(1 0 1) AlGa4Fe surface [#140], terminated by a half-occupied layer of Ga2Al, with Ga beneath by r2SCAN meta-GGA → isotropic part of the surface stress tensor (positive for tension) 0.6 N/m
(0 1 0) indium monoantimonide-IV surface [#63], In2Sb2-terminated, with InSb beneath by r2SCAN+rVV10 → isotropic part of the surface stress tensor (positive for tension) 0.9 N/m
(1 0 3) RhMg2 surface [#139], Mg-terminated, with Rh beneath by r2SCAN meta-GGA → isotropic part of the surface stress tensor (positive for tension) 1.2 N/m
(1 0 3) AgTi2 surface [#139], AgTi2-terminated, with AgTi2 beneath by r2SCAN meta-GGA → isotropic part of the surface stress tensor (positive for tension) 1.6 N/m
(1 0 1) Ru2CeSi2 surface [#139], Si-terminated, with Ru beneath by r2SCAN meta-GGA → isotropic part of the surface stress tensor (positive for tension) 1.4 N/m
Mg13Al14 [Im-3m], (310) surface, ending in Al over 2 Al (out of MgAl3), Mg, Mg2Al2, MgAl (out of MgAl3) and 2 Mg by r2SCAN meta-GGA → isotropic part of the surface stress tensor (positive for tension) 0.8 N/m
samarium tribromide (SmBr3) [#63], (0 2 1) face, Br-terminated, with Sm beneath by r2SCAN+rVV10 (remark: 4f levels left out) → isotropic part of the surface stress tensor (positive for tension) 0.4 N/m
(0 0 1) RhMg5Y surface [#63], terminated by a half-occupied layer of Mg, with Mg and Mg beneath by r2SCAN meta-GGA → isotropic part of the surface stress tensor (positive for tension) 0.6 N/m
(1 0 0) AlPt5P surface [#123], terminated by a half-occupied layer of Pt2Al, with Pt3P beneath by r2SCAN meta-GGA → isotropic part of the surface stress tensor (positive for tension) 1.3 N/m
La7GaBi2N2 [I4/mmm], (103) surface, ending in half a plane of La over Bi by r2SCAN+rVV10 → isotropic part of the surface stress tensor (positive for tension) 0.8 N/m
Ag2NiCr2S6 [C2/m], (11-1) surface, ending in S over AgCr by r2SCAN meta-GGA → isotropic part of the surface stress tensor (positive for tension) 0.1 N/m
(0 0 1) MnCr3Zr2 surface [#12], terminated by a half-occupied layer of Mn, with Zr beneath by r2SCAN meta-GGA → isotropic part of the surface stress tensor (positive for tension) 0.2 N/m
(01-12) ZrBa4O6 surface [#167], terminated by a half-occupied layer of Ba, with O beneath by r2SCAN meta-GGA → isotropic part of the surface stress tensor (positive for tension) 0.5 N/m
Ni3P [Cmcm], (100) surface, ending in Ni3P over Ni3P by r2SCAN meta-GGA → isotropic part of the surface stress tensor (positive for tension) 1.7 N/m
(0 0 1) Mn3As surface [#63], Mn3As-terminated, with Mn3As beneath by r2SCAN meta-GGA → isotropic part of the surface stress tensor (positive for tension) 1.0 N/m
(1 0 0) GaMnBiO5 surface [#55], BiO2-terminated, with GaO2 beneath by r2SCAN+U → isotropic part of the surface stress tensor (positive for tension) -0.9 N/m